Calculated properties

When gaseous SnH2(NMe3) (name: dihydrido(trimethylamine)tin) is calculated with binary-encounter-Bethe (BEB) theory on G0W0 levels//ωB97X-D3(BJ) (remark: not checked against measurements), the electron energy at the ionization cross section maximum is 64 eV. When gaseous GeMe4 (name: tetramethylgermane) is calculated with binary-encounter-Bethe (BEB) theory on G0W0 levels//ωB97X-D3(BJ) (remark: not checked against measurements), the electron energy at the ionization cross section maximum is 68 eV. We ran binary-encounter-Bethe (BEB) theory on G0W0 levels//ωB97X-D3(BJ) on gaseous (CF3)2CO (name: hexafluoroacetone) (remark: not checked against measurements) and found that its electron energy at the ionization cross section maximum is 118 eV. We ran binary-encounter-Bethe (BEB) theory on G0W0 levels//ωB97X-D3(BJ) on gaseous Sb(OH) (name: hydroxoantimony) (remark: not checked against measurements) and found that its electron energy at the ionization cross section maximum is 62 eV. When gaseous ZnMe(SiH3) (name: methyl(silyl)zinc) is calculated with binary-encounter-Bethe (BEB) theory on G0W0 levels//ωB97X-D3(BJ) (remark: not checked against measurements), the electron energy at the ionization cross section maximum is 68 eV. We ran binary-encounter-Bethe (BEB) theory on G0W0 levels//ωB97X-D3(BJ) on gaseous InHMe (name: hydrido(methyl)indium) (remark: not checked against measurements) and found that its electron energy at the ionization cross section maximum is 68 eV. When gaseous NHtBu (name: tert-butylaminyl radical) is calculated with binary-encounter-Bethe (BEB) theory on G0W0 levels//ωB97X-D3(BJ) (remark: not checked against measurements), the electron energy at the ionization cross section maximum is 75 eV. We ran binary-encounter-Bethe (BEB) theory on G0W0 levels//ωB97X-D3(BJ) on gaseous SbF (name: antimony monofluoride) (remark: not checked against measurements) and found that its electron energy at the ionization cross section maximum is 68 eV. When gaseous GeH3(iPr) (name: isopropylgermane) is calculated with binary-encounter-Bethe (BEB) theory on G0W0 levels//ωB97X-D3(BJ) (remark: not checked against measurements), the electron energy at the ionization cross section maximum is 67 eV. When gaseous AlMe(OH2) (name: aqua(methyl)aluminium) is calculated with binary-encounter-Bethe (BEB) theory on G0W0 levels//ωB97X-D3(BJ) (remark: not checked against measurements), the electron energy at the ionization cross section maximum is 59 eV. We ran binary-encounter-Bethe (BEB) theory on G0W0 levels//ωB97X-D3(BJ) on gaseous GaCl2(dmae) (name: dichloro(2-dimethylaminoethoxo)gallium) (remark: not checked against measurements) and found that its electron energy at the ionization cross section maximum is 78 eV. We ran binary-encounter-Bethe (BEB) theory on G0W0 levels//ωB97X-D3(BJ) on gaseous TeH(tBu) (name: (tert-butyl)hydridotellurium) (remark: not checked against measurements) and found that its electron energy at the ionization cross section maximum is 64 eV.